When substitutional Y on the Ca site in CaF2 (Fm-3m, No. 225) is calculated with HSE, the Y–F nearest-neighbour bond length for charge 0 is 2.30 Å and the Y off-site displacement, q = 0 is 0.14 Å.